Compound	Case	Functional	Remark	Result
clean wurtzite ZnO(10-10)	Cl atom (in Cl3Si; bonded to Si, and to Zn of the surface; Cl-Si 2.17 Å, Cl-surface Zn 2.42 Å) of the adsorbed product of the step Si2Cl6 → SiCl3* + SiCl3* (SiCl3 = trichlorosilyl), θ = 0.75 nm⁻²	PBEsol ΔSCF on r2SCAN+rVV10 geometries	not checked against measurements; the product may have lower forms	Cl 2p3/2 binding energy shift relative to Cl bonded to Si in gas-phase Si2Cl6 -1.61 eV
amorphous SiO2 bearing 4.1 OH groups per square nanometer	Cl atom (in Cl2Ge; bonded to Ge; one of 2 alike) of the adsorbed product of the step O-H* + O-GeCl3* → (O)2GeCl2* + HCl (earlier: GeCl4 binds at O-H and loses Cl as HCl), θ = 0.69 nm⁻²	PBEsol ΔSCF on r2SCAN+rVV10 geometries	not checked against measurements; one small patch, and a learned potential made the glass; the surface is metastable, as it has a lower form; the product may have lower forms	Cl 2p3/2 binding energy shift relative to Cl bonded to Ge in gas-phase GeCl4 -0.73 eV